Relaxed structures from a DFT study of the reaction AlMe2(OiPr) → AlMe(OiPr)* + Me* (dissociative adsorption) on bare TiN(100)

They can include metastable forms and reference structures, such as a clean host or a free molecule. Learned potentials proposed many of the starting structures, and made any amorphous part.

A slab (AlC5H13N52OTi52), relaxed in r2SCAN+rVV10 with the first 52 atoms held:
124
Lattice="10.77 0 0 0 10.77 0 0 0 25" pbc="T T F"
N 0 0 6
Ti 2.071 0.414 6
N 4.142 0.828 6
Ti 6.213 1.243 6
N 8.285 1.657 6
Ti 10.356 2.071 6
N 1.657 2.485 6
Ti 3.728 2.9 6
N 5.799 3.314 6
Ti 7.87 3.728 6
N 9.941 4.142 6
Ti 1.243 4.557 6
N 3.314 4.971 6
Ti 5.385 5.385 6
N 7.456 5.799 6
Ti 9.527 6.213 6
N 0.828 6.628 6
Ti 2.9 7.042 6
N 4.971 7.456 6
Ti 7.042 7.87 6
N 9.113 8.285 6
Ti 0.414 8.699 6
N 2.485 9.113 6
Ti 4.557 9.527 6
N 6.628 9.941 6
Ti 8.699 10.356 6
Ti 0 0 8.112
N 2.071 0.414 8.112
Ti 4.142 0.828 8.112
N 6.213 1.243 8.112
Ti 8.285 1.657 8.112
N 10.356 2.071 8.112
Ti 1.657 2.485 8.112
N 3.728 2.9 8.112
Ti 5.799 3.314 8.112
N 7.87 3.728 8.112
Ti 9.941 4.142 8.112
N 1.243 4.557 8.112
Ti 3.314 4.971 8.112
N 5.385 5.385 8.112
Ti 7.456 5.799 8.112
N 9.527 6.213 8.112
Ti 0.828 6.628 8.112
N 2.9 7.042 8.112
Ti 4.971 7.456 8.112
N 7.042 7.87 8.112
Ti 9.113 8.285 8.112
N 0.414 8.699 8.112
Ti 2.485 9.113 8.112
N 4.557 9.527 8.112
Ti 6.628 9.941 8.112
N 8.699 10.356 8.112
N 10.768 0.003 10.238
Ti 2.066 0.436 10.233
N 4.142 0.83 10.236
Ti 6.211 1.242 10.217
N 8.288 1.659 10.239
Ti 10.369 2.092 10.238
Ti 3.706 2.903 10.225
N 5.799 3.314 10.24
Ti 7.89 3.732 10.234
N 9.943 4.144 10.247
N 3.309 4.967 10.244
Ti 5.378 5.384 10.23
N 7.455 5.799 10.239
Ti 9.536 6.2 10.233
N 0.83 6.622 10.241
Ti 2.897 7.03 10.222
N 4.97 7.456 10.236
Ti 7.043 7.873 10.219
N 9.114 8.283 10.238
Ti 0.415 8.694 10.225
N 2.485 9.115 10.237
Ti 4.558 9.525 10.217
N 6.628 9.942 10.235
Ti 8.698 10.36 10.218
N 1.656 2.484 10.25
Ti 1.235 4.538 10.303
Ti 4.165 0.825 12.228
Ti 8.278 1.64 12.229
Ti 5.814 3.308 12.229
Ti 3.376 4.985 12.248
Ti 7.434 5.813 12.233
Ti 0.827 6.702 12.235
Ti 4.97 7.471 12.23
Ti 9.101 8.285 12.231
Ti 2.494 9.13 12.227
Ti 6.629 9.94 12.231
Ti 10.756 10.754 12.232
Ti 1.675 2.393 12.34
Ti 9.869 4.144 12.296
N 2.08 0.396 12.386
N 6.215 1.238 12.387
N 10.339 2.055 12.355
N 3.753 2.896 12.353
N 7.855 3.725 12.387
N 5.385 5.391 12.401
N 9.517 6.23 12.371
N 2.903 7.052 12.364
N 7.04 7.876 12.387
N 0.413 8.701 12.399
N 4.562 9.528 12.388
N 8.693 10.354 12.387
N 1.244 4.568 12.508
O 1.676 2.64 14.435
Al 1.118 4.341 14.414
H 9.115 3.982 14.501
H 0.6 0.211 14.797
H 2.886 1.097 14.976
C 9.986 4.413 15.014
H 3.366 5.55 15.051
H 2.019 6.66 15.168
H 9.704 5.436 15.281
C 2.308 5.617 15.34
C 2.06 1.683 15.41
C 0.904 0.742 15.703
H 10.033 3.834 15.948
H 0.044 1.299 16.08
H 3.381 3.054 16.429
H 2.279 5.454 16.423
H 1.192 10.762 16.443
C 2.563 2.373 16.665
H 1.76 2.947 17.136
H 2.919 1.636 17.387

A slab (AlC5H13N52OTi52), relaxed in r2SCAN+rVV10 with the first 52 atoms held:
124
Lattice="10.77 0 0 0 10.77 0 0 0 25" pbc="T T F"
N 0 0 6
Ti 2.071 0.414 6
N 4.142 0.828 6
Ti 6.213 1.243 6
N 8.285 1.657 6
Ti 10.356 2.071 6
N 1.657 2.485 6
Ti 3.728 2.9 6
N 5.799 3.314 6
Ti 7.87 3.728 6
N 9.941 4.142 6
Ti 1.243 4.557 6
N 3.314 4.971 6
Ti 5.385 5.385 6
N 7.456 5.799 6
Ti 9.527 6.213 6
N 0.828 6.628 6
Ti 2.9 7.042 6
N 4.971 7.456 6
Ti 7.042 7.87 6
N 9.113 8.285 6
Ti 0.414 8.699 6
N 2.485 9.113 6
Ti 4.557 9.527 6
N 6.628 9.941 6
Ti 8.699 10.356 6
Ti 0 0 8.112
N 2.071 0.414 8.112
Ti 4.142 0.828 8.112
N 6.213 1.243 8.112
Ti 8.285 1.657 8.112
N 10.356 2.071 8.112
Ti 1.657 2.485 8.112
N 3.728 2.9 8.112
Ti 5.799 3.314 8.112
N 7.87 3.728 8.112
Ti 9.941 4.142 8.112
N 1.243 4.557 8.112
Ti 3.314 4.971 8.112
N 5.385 5.385 8.112
Ti 7.456 5.799 8.112
N 9.527 6.213 8.112
Ti 0.828 6.628 8.112
N 2.9 7.042 8.112
Ti 4.971 7.456 8.112
N 7.042 7.87 8.112
Ti 9.113 8.285 8.112
N 0.414 8.699 8.112
Ti 2.485 9.113 8.112
N 4.557 9.527 8.112
Ti 6.628 9.941 8.112
N 8.699 10.356 8.112
N -0.001 0.001 10.236
Ti 2.07 0.412 10.218
N 4.145 0.828 10.236
Ti 6.221 1.264 10.232
N 8.281 1.659 10.246
Ti 10.34 2.071 10.224
N 1.659 2.485 10.235
Ti 3.751 2.903 10.232
N 9.937 4.14 10.239
Ti 1.241 4.557 10.224
N 3.316 4.972 10.237
Ti 5.401 5.371 10.234
N 7.458 5.795 10.246
Ti 9.518 6.205 10.227
N 0.829 6.628 10.237
Ti 2.905 7.044 10.22
N 4.974 7.453 10.239
Ti 7.046 7.854 10.234
N 9.114 8.285 10.239
Ti 0.417 8.699 10.219
N 2.487 9.113 10.236
Ti 4.556 9.531 10.219
N 6.628 9.943 10.241
Ti 8.696 10.367 10.234
N 5.798 3.315 10.252
Ti 7.852 3.726 10.302
Ti 4.141 0.805 12.232
Ti 1.671 2.476 12.222
Ti 10.018 4.151 12.228
Ti 3.295 4.988 12.234
Ti 0.83 6.642 12.23
Ti 4.958 7.462 12.23
Ti 9.125 8.303 12.233
Ti 2.486 9.112 12.232
Ti 6.621 9.923 12.232
Ti 0.017 10.769 12.231
Ti 8.302 1.593 12.269
Ti 5.691 3.297 12.344
Ti 7.461 5.867 12.275
N 2.071 0.409 12.388
N 6.209 1.219 12.352
N 10.369 2.07 12.365
N 3.704 2.892 12.373
N 1.244 4.56 12.398
N 5.371 5.403 12.351
N 9.542 6.221 12.367
N 2.899 7.048 12.389
N 7.042 7.877 12.399
N 0.42 8.7 12.387
N 4.554 9.525 12.389
N 8.707 10.35 12.4
N 7.883 3.73 12.5
O 5.921 3.339 14.427
Al 7.674 3.709 14.403
H 8.568 1.201 14.711
H 3.292 4.106 14.738
H 7.492 6.397 14.65
H 3.781 1.667 14.779
C 8.657 2.184 15.202
C 7.939 5.527 15.158
H 9.73 2.363 15.32
H 8.99 5.783 15.317
H 4.458 5.273 15.417
H 5.271 1.056 15.543
C 4.482 1.807 15.61
C 5.073 3.207 15.558
C 4.005 4.289 15.551
H 7.453 5.524 16.144
H 8.243 2.018 16.206
H 3.927 1.652 16.538
H 5.697 3.348 16.455
H 3.44 4.286 16.486

A slab (AlC5H13N52OTi52), relaxed in r2SCAN+rVV10 with the first 52 atoms held:
124
Lattice="10.77 0 0 0 10.77 0 0 0 25" pbc="T T F"
N 0 0 6
Ti 2.071 0.414 6
N 4.142 0.828 6
Ti 6.213 1.243 6
N 8.285 1.657 6
Ti 10.356 2.071 6
N 1.657 2.485 6
Ti 3.728 2.9 6
N 5.799 3.314 6
Ti 7.87 3.728 6
N 9.941 4.142 6
Ti 1.243 4.557 6
N 3.314 4.971 6
Ti 5.385 5.385 6
N 7.456 5.799 6
Ti 9.527 6.213 6
N 0.828 6.628 6
Ti 2.9 7.042 6
N 4.971 7.456 6
Ti 7.042 7.87 6
N 9.113 8.285 6
Ti 0.414 8.699 6
N 2.485 9.113 6
Ti 4.557 9.527 6
N 6.628 9.941 6
Ti 8.699 10.356 6
Ti 0 0 8.112
N 2.071 0.414 8.112
Ti 4.142 0.828 8.112
N 6.213 1.243 8.112
Ti 8.285 1.657 8.112
N 10.356 2.071 8.112
Ti 1.657 2.485 8.112
N 3.728 2.9 8.112
Ti 5.799 3.314 8.112
N 7.87 3.728 8.112
Ti 9.941 4.142 8.112
N 1.243 4.557 8.112
Ti 3.314 4.971 8.112
N 5.385 5.385 8.112
Ti 7.456 5.799 8.112
N 9.527 6.213 8.112
Ti 0.828 6.628 8.112
N 2.9 7.042 8.112
Ti 4.971 7.456 8.112
N 7.042 7.87 8.112
Ti 9.113 8.285 8.112
N 0.414 8.699 8.112
Ti 2.485 9.113 8.112
N 4.557 9.527 8.112
Ti 6.628 9.941 8.112
N 8.699 10.356 8.112
N 10.766 0.003 10.246
Ti 2.055 0.414 10.225
N 4.144 0.829 10.235
Ti 6.236 1.246 10.231
N 1.652 2.483 10.239
Ti 3.726 2.9 10.224
N 5.801 3.316 10.237
Ti 7.886 3.713 10.233
N 9.943 4.138 10.246
Ti 1.233 4.549 10.227
N 3.313 4.971 10.237
Ti 5.39 5.387 10.219
N 7.459 5.796 10.24
Ti 9.531 6.197 10.235
N 0.829 6.629 10.239
Ti 2.902 7.042 10.219
N 4.972 7.456 10.236
Ti 7.042 7.874 10.219
N 9.114 8.285 10.241
Ti 0.412 8.711 10.235
N 2.485 9.114 10.236
Ti 4.556 9.525 10.218
N 6.63 9.942 10.235
Ti 8.706 10.377 10.232
N 8.284 1.658 10.252
Ti 10.338 2.069 10.302
Ti 4.156 0.819 12.222
Ti 1.734 2.494 12.229
Ti 5.78 3.331 12.234
Ti 3.315 4.985 12.23
Ti 7.443 5.805 12.23
Ti 0.84 6.647 12.234
Ti 4.971 7.455 12.232
Ti 9.107 8.266 12.232
Ti 2.502 9.112 12.231
Ti 6.627 9.918 12.232
Ti 8.175 1.639 12.343
Ti 9.947 4.21 12.275
Ti 0.017 10.706 12.27
N 2.085 0.413 12.366
N 6.189 1.235 12.373
N 3.73 2.903 12.398
N 7.856 3.746 12.351
N 1.258 4.564 12.367
N 5.384 5.392 12.389
N 9.527 6.22 12.399
N 2.906 7.044 12.388
N 7.04 7.868 12.389
N 0.422 8.694 12.401
N 4.556 9.522 12.388
N 8.694 10.332 12.352
N 10.368 2.073 12.5
O 8.405 1.679 14.425
Al 10.157 2.054 14.402
H 9.962 4.739 14.649
H 5.776 2.419 14.748
H 0.292 10.319 14.709
H 6.276 10.753 14.76
C 0.373 0.531 15.203
C 10.416 3.872 15.157
H 1.445 0.714 15.325
H 0.697 4.134 15.314
H 6.928 3.583 15.453
H 7.779 10.142 15.499
C 6.983 0.114 15.587
C 7.561 1.52 15.557
C 6.483 2.593 15.567
H 9.931 3.866 16.143
H 10.725 0.36 16.204
H 8.185 1.653 16.454
H 5.916 2.567 16.5
H 6.437 10.706 16.516

A slab (AlC5H13N52OTi52), relaxed in r2SCAN+rVV10 with the first 52 atoms held:
124
Lattice="10.77 0 0 0 10.77 0 0 0 25" pbc="T T F"
N 0 0 6
Ti 2.071 0.414 6
N 4.142 0.828 6
Ti 6.214 1.243 6
N 8.285 1.657 6
Ti 10.356 2.071 6
N 1.657 2.485 6
Ti 3.728 2.9 6
N 5.799 3.314 6
Ti 7.87 3.728 6
N 9.942 4.142 6
Ti 1.243 4.557 6
N 3.314 4.971 6
Ti 5.385 5.385 6
N 7.456 5.799 6
Ti 9.527 6.214 6
N 0.828 6.628 6
Ti 2.9 7.042 6
N 4.971 7.456 6
Ti 7.042 7.87 6
N 9.113 8.285 6
Ti 0.414 8.699 6
N 2.485 9.113 6
Ti 4.557 9.527 6
N 6.628 9.942 6
Ti 8.699 10.356 6
Ti 0 0 8.112
N 2.071 0.414 8.112
Ti 4.142 0.828 8.112
N 6.214 1.243 8.112
Ti 8.285 1.657 8.112
N 10.356 2.071 8.112
Ti 1.657 2.485 8.112
N 3.728 2.9 8.112
Ti 5.799 3.314 8.112
N 7.87 3.728 8.112
Ti 9.942 4.142 8.112
N 1.243 4.557 8.112
Ti 3.314 4.971 8.112
N 5.385 5.385 8.112
Ti 7.456 5.799 8.112
N 9.527 6.214 8.112
Ti 0.828 6.628 8.112
N 2.9 7.042 8.112
Ti 4.971 7.456 8.112
N 7.042 7.87 8.112
Ti 9.113 8.285 8.112
N 0.414 8.699 8.112
Ti 2.485 9.113 8.112
N 4.557 9.527 8.112
Ti 6.628 9.942 8.112
N 8.699 10.356 8.112
N 10.768 0 10.236
Ti 2.069 0.414 10.219
N 4.142 0.827 10.239
Ti 6.21 1.26 10.235
N 8.282 1.66 10.239
Ti 10.351 2.069 10.219
N 1.657 2.485 10.237
Ti 3.738 2.908 10.227
N 5.798 3.317 10.246
Ti 7.854 3.742 10.234
N 9.939 4.141 10.237
Ti 1.245 4.556 10.224
N 3.318 4.973 10.239
Ti 9.505 6.21 10.231
N 0.827 6.628 10.234
Ti 2.915 7.042 10.224
N 4.974 7.453 10.246
Ti 7.035 7.849 10.231
N 9.111 8.285 10.235
Ti 0.415 8.701 10.218
N 2.486 9.112 10.236
Ti 4.559 9.516 10.234
N 6.627 9.941 10.241
Ti 8.699 10.352 10.219
Ti 5.403 5.385 10.302
N 7.457 5.798 10.252
Ti 0 0.001 12.232
Ti 4.13 0.81 12.233
Ti 8.298 1.651 12.23
Ti 1.655 2.471 12.23
Ti 9.96 4.125 12.234
Ti 3.237 4.962 12.228
Ti 0.814 6.637 12.222
Ti 9.114 8.308 12.232
Ti 2.469 9.114 12.231
Ti 6.633 9.96 12.231
Ti 5.795 3.246 12.278
Ti 7.565 5.817 12.344
Ti 4.953 7.519 12.267
N 2.065 0.412 12.387
N 6.213 1.235 12.398
N 10.356 2.065 12.389
N 3.713 2.892 12.367
N 7.885 3.71 12.352
N 1.241 4.553 12.398
N 9.551 6.221 12.373
N 2.887 7.043 12.365
N 7.046 7.894 12.352
N 0.414 8.704 12.388
N 4.549 9.532 12.4
N 8.701 10.358 12.389
N 5.372 5.384 12.5
Al 5.586 5.384 14.401
O 7.333 5.78 14.427
H 5.787 2.682 14.621
H 4.658 7.866 14.739
H 9.96 5.03 14.752
H 9.469 7.467 14.767
C 5.35 3.552 15.136
C 4.578 6.879 15.223
H 4.303 3.294 15.321
H 3.507 6.687 15.331
H 8.804 3.869 15.456
H 7.968 8.083 15.506
C 9.251 4.858 15.57
C 8.177 5.934 15.56
C 8.76 7.338 15.593
H 5.86 3.557 16.11
H 4.982 7.042 16.232
H 9.818 4.883 16.503
H 7.551 5.802 16.456
H 9.306 7.511 16.523
